DFT results

formula & space group & system & functional & energy of the spin-disordered state relative to the magnetically ordered state [meV per spin] & fraction of the local moment magnitude retained in the spin-disordered state [%] & pressure change on spin disordering [GPa] \\
\hline
BeFeB & Pnma, no. 62 & transition: Néel & r²SCAN & 55 & 99 & 0.4 \\
MgNi2O3 & Immm & transition: Néel & r²SCAN & 64 & 102 & 0.9 \\